YTi₂N₃ in P3̄m1, no. 164 by PBEsol -> electronic density of states near the Fermi level (within about 0.2 eV) 0.338 states/eV per atom, Hill shear modulus 163.5 GPa, Young's modulus (Voigt–Reuss–Hill average) 401.6 GPa, C11 434.6 GPa, C12 115.5 GPa, C13 165.3 GPa
Sr₂CuZnO₄ in P4/mmm, no. 123, +1% biaxial strain in the (001) plane by r2SCAN -> electronic density of states near the Fermi level (within about 0.2 eV) 0.088 states/eV per atom, strain energy Es 2.088 meV atom⁻¹, mean in-plane stress σ∥ (positive = tensile) 2.062 GPa